First-principles data

- Cd$_2$SSe (P3m1), +1.12% shear, axes [11$\bar{2}$0] and [1$\bar{1}$00]: HSE06@PBE calculated direct gap E$_g$,dir 1.483 eV
- Cd$_3$Zn$_3$SeTe$_5$ (P2/m), 1.5 GPa: DFT (r2SCAN) distance from Zn to its farthest first-shell neighbor 3.101 angstrom, volumetric strain -3.018 %
- K$_3$BBi$_2$ (C2/c): HSE12 calculated direct gap E$_g$,dir 1.821 eV
- La$_4$Y$_2$Si$_3$Se$_3$ (C2/m): optB88-vdW DOS within ~0.4 eV of E$_F$ 0.376 states/eV per atom
- Ga2Al4N3As3 (Cm): PET-OMat-S (machine-learned potential) V/N 16.4 Å³ per atom
- Pb$_2$Sn$_2$HgS$_5$ (Cm), (001) plane strained biaxially by +1.5%: hybrid DFT (HSE06) calculated energy band gap 0.94 eV
- BaAu$_5$ (P6/mmm): DFT (LDA) (remark: doubtful: it includes the strain energy of another functional's geometry) formation energy per atom -0.27 eV per atom
- Pb$_2$SnSTe$_2$ (I4/mmm), 4.5 GPa: hybrid DFT (HSE06) V/N 29.0 Å³ per atom
- C$_5$H$_5$BO$_4$ (P2$_1$/c), (001) plane strained biaxially by -2.4%: rVV10 average electron effective mass 4.49 m0
- YSc$_2$In$_3$N$_6$ (Cm): hybrid DFT (HSE06) calculated energy band gap 2.16 eV
- Li$_3$GdSb$_2$ (P$\bar{3}$m1): hybrid DFT (HSE06) (remark: doubtful: it includes the strain energy of another functional's geometry) formation energy per atom -0.95 eV per atom
- ZnRhF6 (P3): DFT (LDA) calculated energy band gap 0.00 eV